## amorphous InGaZnO4 of low density (4.75 g/cm³), O atom (bonded to 1 In, 2 Ga and 1 Zn at 1.88 to 2.61 Å), defect-free, quenched sample 4
r²SCAN with semicore states results
remark: such values missed their lab check; a learned potential made the glass
C_Q (e²qQ/h) of ¹⁷O: 2.58 MHz

## amorphous 1:3:6 indium-gallium-zinc oxide, O atom (bonded to 1 Ga and 3 Zn; 2.78 Å from the defect) at an O vacancy holding one H (charge +1; as H on metal; the missing O was bonded to 2 Ga and 1 Zn; nearest metals Ga at 1.8 Å, Zn at 2.3 Å, Ga at 2.3 Å, Zn at 3.1 Å and Ga at 3.1 Å)
LAK on r²SCAN geometries results
remark: such values missed their lab check; a learned potential made the glass
C_Q (e²qQ/h) of ¹⁷O: 1.98 MHz

## Σ49 (9-14)[11-2] symmetric tilt grain boundary in bcc W
PBEsol results
remark: the same calculation in r2SCAN missed its lab check
grain boundary formation energy: 2.878 J/m^2

## amorphous Si3N4 surface with 4.3 NH2 nm⁻² and 4.3 NH nm⁻², reaction C6H4N3* + H* → benzotriazole at a full inhibitor layer of benzotriazole (bound by benzotriazole + NH2* → C6H4N3* + NH3; 3.4 per nm²), 1.16 nm² supercell
optB88-vdW//r²SCAN+rVV10 results
remark: r2SCAN+rVV10 missed its lab check on layers' densities and losses; its edge-sharing tetrahedra may be unusually reactive; one patch of a glass that a learned potential made; the products lie above the transition state; the saddle may be that of another motion; the slab has a lower form
energy barrier to reaction: 2.95 eV
largest barrier from any local minimum along the path: 3.11 eV

## the reaction Al(N(CH3)2)2Cl* → Al(N(CH3)2)Cl* + N(CH3)2* on Al/Co-terminated CoAl(110)
rev-vdW-DF2 results
remark: this method puts whole depositions too far uphill
ΔE_rxn (species adsorbed separately): 0.05 eV

## Ag [Fm-3m], cobalt–vacancy pair, lowest-energy state along the hop path
PBEsol results
on-site magnetic moment of the solute: 1.7 μB
defect-induced change in total magnetic moment: 1.5 μB

## c-In2O3, nitrogen substituting for oxygen, charge +3, spin 1, about C1 symmetry, nucleus: In with 5 O at 2.06 to 2.37 Å and 1 N at 2.32 Å, 2.32 Å from the atom with the most spin
DD-PBE0 on HSE06 geometries results
remark: the isotropic part lacks core polarization
indium-115 isotropic HFC constant: -33.8 MHz
¹¹⁵In anisotropic HF coupling A_aniso (A∥ = A_iso + 2A_aniso): 5.55 MHz

## the gas-phase dissociative ionization e⁻ + InMe(NH3) → In(NH3)⁺ + CH3 + 2 e⁻
r²SCAN-D4//ωB97X-D3(BJ) results
remark: not checked against measurements
reaction threshold energy from thermochemistry at 0 K: 7.09 eV

## the gas-phase dissociative ionization e⁻ + ScF3 → ScF2⁺ + F + 2 e⁻
B2GP-PLYP-D3(BJ)//ωB97X-D3(BJ) results
remark: not checked against measurements
reaction threshold energy from thermochemistry at 0 K: 13.84 eV

## CoSi2 [Fm-3m], fluorite-type structure, in uniaxial strain normal to (111), lateral lattice held
r2SCAN results
frequency of the softest non-translational phonon mode in a small supercell under 18% tensile strain (negative values denote imaginary modes): 2.56 THz
frequency of the softest non-translational phonon mode in a small supercell under 24% tensile strain (negative values denote imaginary modes): 1.10 THz

## gas-phase reaction SiH3OH → SiH2O + H2
CCSD(T)//PBE0-D3(BJ) results
remark: not checked against measurements
ΔH_rxn at 298 K: 185.0 kJ mol⁻¹

## loss of one H atom from adsorbed CH3CH(CH3)NH2 to the Ni/Si-terminated NiSi(111) surface, leaving CH3CH(CH3)NH* and H*
harmonic transition-state theory on optB88-vdW//rev-vdW-DF2 results
remark: the same calculation in rev-vdW-DF2 missed its lab check on barriers
lg(k_fwd/s⁻¹) at 200 °C: 6.7
lg(k_fwd/s⁻¹) at 300 °C: 7.8
lg(k_fwd/s⁻¹) at 400 °C: 8.6
log10 of the reverse reaction rate per site in s⁻¹ at unit coverages and 300 °C: 3.0
log₁₀ of the surface reaction probability per collision from the gas phase at 300 °C: 0.0

## pristine C54 TiSi2(001), O atom (bonded to H and C, and to Ti of the surface) of intact adsorbed hexafluoroacetylacetone (enol), surface concentration Γ = 0.64 nm⁻²
r²SCAN ΔSCF on r²SCAN+rVV10 geometries results
remark: not checked against measurements; the thin slab distorts; the surface is metastable, as it has a lower form
core-level O 1s binding-energy shift (relative to O bonded to H and C in gaseous Hhfac, after adding the adsorbate-free surface's work function): -2.43 eV
initial-state part of the O 1s shift (relative to O bonded to H and C in gaseous Hhfac, after adding the adsorbate-free surface's work function): -0.14 eV
final-state (screening) part of the O 1s shift (relative to O bonded to H and C in gaseous Hhfac, after adding the adsorbate-free surface's work function): -2.29 eV

## out-of-plane pair of neighboring N_Se substitutions in unsupported monolayer 2H-WSe2
rev-vdW-DF2 results
remark: a lower bound, as the guest's own compounds aren't counted; not checked against measurements
neutral dopant formation energy in W-rich conditions with N2(g) as the N reference: 0.85 eV
neutral dopant formation energy in Se-rich conditions with N2(g) as the N reference: 2.33 eV

## 4H-SiC [P63mc], manganese substituting for silicon, ground-state configuration in each charge state
DD-r²SCAN results
remark: not checked against measurements
min eig(P_ij), elastic dipole tensor, q = -1, E_F − E_VBM = 0 (positive for expansion): 4.4 eV
second-largest principal value of the elastic dipole tensor P_ij at q = -1 with the Fermi level at the valence band edge (positive sign for expansion): 9.6 eV
largest principal value of the elastic dipole tensor in charge state -1 with the Fermi level at the VBM (positive for lattice expansion): 9.6 eV

## bare Co(0001) surface, C atom (bonded to H and 2 C, and to Co of the surface; one of 3 alike) of intact adsorbed benzene, surface concentration Γ = 1.19 nm⁻²
r²SCAN ΔSCF on r²SCAN+rVV10 geometries results
remark: its lab check passed, but had no case like this
C 1s core-level binding energy (CLBE, Fermi-level reference, aligned to one measured peak): 284.24 eV

## YPd [Cmcm]
LAK results
remark: not checked against measurements
G/A (ballistic) across (111): 0.672 ×10¹⁵ S/m²
average Sharvin conductance per unit area over all plane orientations: 0.604 ×10¹⁵ S/m²

## zinc blende InAs [F-43m], cadmium substituting for indium, atoms exchanged with reservoirs of the pure elements
HSE06 results
remark: not checked against measurements
E_form (E_F at midgap): 0.96 eV
q minimizing the formation energy E_f(q) at E_F = E_g/2 above the VBM: -1 e
ΔE_f(q = -1) with the Fermi energy at the VBM: 1.17 eV

## an isolated pair of neutral Na and Ti atoms, lowest electronic state found, relative to the separate atoms
scalar-relativistic LDA results
remark: not checked against measurements
interaction energy ΔE_int at 0.9 Å: 83.28 eV
interaction energy ΔE_int at 1 Å: 56.37 eV
interaction energy ΔE_int at 1.1 Å: 37.17 eV
interaction energy ΔE_int at 1.2 Å: 24.25 eV
interaction energy ΔE_int at 1.3 Å: 15.71 eV
interaction energy ΔE_int at 1.4 Å: 10.06 eV

## undoped tetragonal ZrO2 (P42/nmc) with charge-uncompensated vacancies on 1.56% of O sites, coherent with the polar phase's (111) plane at -2% biaxial strain, in its own energetically preferred orientation, Zr32O63 simulation cell
r²SCAN+rVV10 results
effective number of nearest neighbors of Zr: 6.6
mean bond length around Zr: 2.148 angstrom
effective number of nearest neighbors of O: 3.3
mean bond length around O: 2.147 angstrom

## loss of one F atom from adsorbed Al(C2H5)F2 to the surface, forming Al(C2H5)F* and F*, on Al-terminated RuAl(100)
rev-vdW-DF2 results
remark: this method puts whole depositions too far uphill
ΔE_rxn (species adsorbed separately): 0.82 eV

## gas-phase dissociative ionization e⁻ + GeMe3(CH2Ph) → GeMe2(CH2Ph)⁺ + CH3 + 2 e⁻
ωB97M-V//ωB97X-D3(BJ) results
remark: not checked against measurements
reaction threshold energy from thermochemistry at 0 K: 9.37 eV

## isolated neutral Mg–Co atom pair, lowest-energy spin-unrestricted solution found
scalar-relativistic PBE0 results
remark: unlike r2SCAN's
N_α − N_β at R = 1.6 Å: 3

## Mo ad-cluster of 2 atoms on Al(111)
r²SCAN+rVV10 results
remark: this method missed its lab check; reactions weren't searched for, so a lower one may exist
energy of the configuration with broken surface bonds relative to the lowest-energy intact one: -0.06 eV

## rearranged form of amorphous SiO2 with F, one impact of a neutral 25 eV Ar atom, incident along the normal, on a line that passes 0.81 Å from F at the top and 1.47 Å from Si 1.3 Å below the top, slab at 0 K, depths below the host's highest atom, negative above it
r²SCAN molecular dynamics results
remark: the total energy wasn't well conserved; one trajectory, not a mean; a learned potential made the glass
slab kinetic energy at 564.2 fs: 3.96 eV

## gas-phase abstraction Cu(iPr-amd) + H → Cu(CH3CH(CH3)NC(CH3)NC(CH3)CH3) + H2, iPr-amd: N,N'-diisopropylacetamidinate
transition-state theory with Eckart tunneling on ωB97M-V//ωB97X-D3(BJ) results
remark: not checked against measurements; in ωB97M-V at 300 °C it's limited by collisions, so only an upper bound; overstated, as the saddle lies below the reactants
log10 of the fraction of collisions leading to reaction at 100 °C (high-pressure limit): 0.0
log10 of the fraction of collisions leading to reaction at 200 °C (high-pressure limit): 0.0
log10 of the fraction of collisions leading to reaction at 300 °C (high-pressure limit): 0.0
log10 of the fraction of collisions leading to reaction at 400 °C (high-pressure limit): 0.0

## rutile-structured TiO2 with 2 lutetium substituted for titanium and 1 missing oxygen atom per 12 formula units, lowest-energy config. found, stress = 0, SG Pm, ideal rutile axes a ≤ b
PBEsol results
remark: not checked against measurements; the rutile cell can't hold a distortion that may lower it; the cell is polar, so this may be a frozen ferroelectric's response; undoped rutile TiO2 comes out much too soft; includes local shifts around the defects
P_ion (formal charges): 8.7 μC/cm²

## Ir(111) surface with a 1/4 ML (2×2) oxygen overlayer in fcc hollow sites, C atom (in C6H14NSi; bonded to H, N and 2 C; one of 2 alike) of reacted SiH3(NiPr2) (split into C6H14NSi (on Ir and O), 2 × H (on Ir) and OH (with O from the slab, with no bond to the surface)), surface concentration Γ = 0.98 nm⁻²
r²SCAN ΔSCF on r²SCAN+rVV10 geometries results
remark: its lab check passed, but had no case like this; other products may be lower
C 1s core-level binding energy (CLBE, Fermi-level reference, aligned to one measured peak): 284.63 eV

## gaseous ClCO, name: chloroformyl radical
PBE0-D3(BJ)//ωB97X-D3(BJ) results
adiabatic ionization energy: 8.43 eV

## bare, unpassivated (100) TiN, N atom (in C2H6N; bonded to 2 C, and to Ti of the surface) of the adsorbed product of the step SiMe2(NMe2)2 → SiMe2(NMe2)* + NMe2*, surface concentration Γ = 0.86 nm⁻²
r²SCAN ΔSCF on r²SCAN+rVV10 geometries results
remark: its lab check passed, but had no case like this; the product may have lower forms
N 1s core-level binding energy (CLBE, Fermi-level reference, aligned to one measured peak): 397.85 eV
N 1s chemical shift referenced to the substrate's own N 1s line: 0.63 eV
initial-state contribution to the N 1s core-level shift relative to the substrate peak: -0.35 eV
final-state (screening) contribution to the N 1s binding energy shift from the substrate line: 0.98 eV

## gas-phase reaction e + CoH2 → CoH + H⁺ + 2e
B2GP-PLYP-D3(BJ)//ωB97X-D3(BJ) results
remark: not checked against measurements; spin-contaminated; an electronic state is unsure
reaction threshold energy from thermochemistry at 0 K: 16.43 eV

## anion-substituted WZ ZnO ([Se] = 2.08% of anions), σ = 0, Zn48O47Se supercell
r²SCAN+rVV10 results
average Born effective charge of Zn perpendicular to the c axis: 2.09 e
mean Z*_∥(Zn), parallel to c: 2.15 e
average Born effective charge of O perpendicular to the c axis: -2.11 e
mean Z*_∥(O), parallel to c: -2.16 e
average Born effective charge of Se perpendicular to the c axis: -1.32 e
mean Z*_∥(Se), parallel to c: -1.52 e